Calculated properties

| Crystal | Case | Functional | Remark | IR intensity per cell with the field normal to the surface [km/mol] |
|---|---|---|---|---|
| SiO2(101) (α-cristobalite, 4.9 single silanols/nm²) | band of the bend of OH bonded to Hf and Si (one mode per cell) at the reacting site after the step Hf-O-H* + SiCl4 → Hf-O-SiCl3* + HCl (earlier: HfCl4 binds at O-H and loses Cl as HCl, then H2O replaces the grafted group's Cl with OH, releasing HCl (three times)), computational cell 1.6 nm² in area | r2SCAN+rVV10 | not checked against measurements; the product may have lower forms | 34 |
| otherwise H-passivated (110) surface of Si | band of the Si-P stretch of PH2 bonded to Si (mixed with the motion of the slab's own bonds; one mode per cell) at the reacting site after the step PH3(g) → PH2* + H* (at two bonded surface atoms (bare Si and bare Si)), computational cell 1.3 nm² in area | r2SCAN+rVV10 | not checked against measurements; this method's intensities are noisy on Si and Ge, and weak ones by twofold or more; the product may have lower forms | 1.4 |